| formula | space group | method | high-frequency dielectric constant ε∞ (r2SCAN) |
|---|---|---|---|
| Mg2GeSe4 | I-42m | r2SCAN | 4.97 |
| monoclinic O8Sn3Zr | P2/m | r2SCAN | 4.21 |